{"formula": "wurtzite MgTe", "sg": "P63mc", "case": "(10-10) surface, 8.0 Å film", "xc": "WC", "remark": "doubtful: it includes the strain energy of another functional's geometry", "surface energy [J/m²]": 0.31}